- α-cristobalite SiO₂(101) with a single-silanol density of 4.9 nm⁻², reaction O-SiMe2Cl* + NH3 → O-SiMe2(NH2)* + HCl (co-reactant's ligand exchange; following O-H* + SiMe2Cl2 → O-SiMe2Cl* + HCl; the grafted Si is bonded to one O of the surface), 1.63 nm² cell: transition-state theory on r2SCAN+rVV10 (remark: this method missed its lab check on barriers; a higher saddle may lie on the way; the products lie above the transition state) log10 of the rate constant of crossing the barrier in s⁻¹ (from the adsorbed state, 300 °C) 4.3, log10 of the rate constant of crossing the barrier in s⁻¹ (from the adsorbed state, 400 °C) 5.3